Compound & Space group & Case & Functional & Result & lab value \\
\hline
Ni3Cd2Sn2 & C2/m & - & DFT (PBE) & a-axis lattice constant 12.31 Å; lattice parameter b 4.093 Å; lattice parameter c 5.418 Å; calculated density 8.242 g/cm^3; average nearest-neighbor distance 2.604 Å; angle β between the conventional lattice vectors a and c 109.5 degrees & - \\
zirconium titanate & I-4m2 & - & DFT (PBE) & a-axis lattice constant 3.919 Å; lattice parameter c 10.26 Å; calculated density 4.278 g/cm^3; average nearest-neighbor distance 1.999 Å; average bond length from Zr to its 6 closest atoms 2.092 Å & ZrTiO4 (orthorhombic, Pbcn): density = 5.06 g/cm³ \\
Si5C2Ge3 & Cm & point defect Sn_Ge (site 2 of 3), 1 in 9 & r2SCAN meta-GGA & a-axis lattice constant 11.80 Å; lattice parameter b 3.588 Å; lattice parameter c 8.910 Å; average distance from the dopant site to its 4 nearest neighbors 2.464 Å; volumetric strain based on volume per atom 1.937 % & - \\
RbC8 & P6/mmm & - & DFT (PBE) & a-axis lattice constant 4.971 Å; lattice parameter c 5.794 Å & - \\